optB88-vdW predicts that a neutral Sn-site vacancy (V_Sn) (site 1 of 3) in TiSn3S5Se3 (P1) (24-atom supercell, referenced to the pure elements) (remark: doubtful: it includes the strain energy of another functional's geometry) has a formation energy of 2.61 eV.
HSE06 hybrid DFT predicts that Fe2Co5PtNi4 (P-1) (remark: doubtful: it includes the strain energy of another functional's geometry) has an energy of mixing from FePt3Ni2 and FeCo3Ni2 in the P-1 structure of -7.998 meV/atom.
DFT-LDA gives a neutral Fr vacancy in Fr2PdBr6 (Fm-3m) (36-atom cell) a largest spin moment on one atom of 0.036 μB.
optPBE-vdW predicts that Cd4ZnSeTe4 (I-4m2) has a hole mass (harmonic mean over directions) of 0.141 m_e.